compound	symmetry	system	functional	remark	electron affinity χ [eV]	measured
ordered GaSe0.875S0.125	Cm	2D form, 1 layer	HSE06@PBE	doubtful	3.52	-
t-HfO2	-	(100) face, 8.9 Å film	DFT (PBEsol)	-	1.84	HfO2 (phase not stated): electron affinity 2.7 eV
PbMgSe2	R-3m	(11-20) face, 6.1 Å film	r2SCAN meta-GGA	-	4.01	-
ordered Sr0.5Ca0.5F2	P4/mmm	(101) face, 12.9 Å film	PBE0@PBE	-	0.73	-
InN	F-43m	(110) face, 14.1 Å film	BLYP	-	4.62	InN (P63mc): electron affinity 5.7 eV
Al5P3As2	-	(100) film, about 8 Å thick ({110} on the underlying cubic axes), with Sb for the outermost As	DFT (PBE)	-	4.18	-
Bi2Te2S	R-3m	2D form, 1 layer	PBEsol+D3(BJ)	-	4.48	-
As2Se3	P21/c	2D form, 3 layers	PBE+D3	-	3.82	-
AlN	F-43m	(110) face, 9.3 Å film	DFT (PBEsol)	-	3.21	AlN (P63mc): electron affinity 1.9 eV
CaI2	Pnnm	(001) surface, 11.4 Å film	HSE06@PBE	-	1.96	-
Bi2OS2	-	2D form	PBEsol+D3(BJ)	-	3.42	-
PbCdTe2	R-3m	(11-20) face, 4.4 Å film	DFT-LDA	-	4.11	-
Cd2ZnTe3	P3m1	(11-20) face, 6.9 Å film	DFT (PBE)	-	3.76	-
Pb2SnSeTe2	Imm2	(100) face, 8.9 Å film	DFT (PBEsol)	-	3.94	-
GaAlSb2	R3m	(11-20) surface, 6.6 Å film	DFT (PBEsol)	-	4.74	-
r-BN	R3m	2D form, 3 layers	HSE06 hybrid DFT	doubtful	1.08	BN (cubic, F-43m): electron affinity -0.3 eV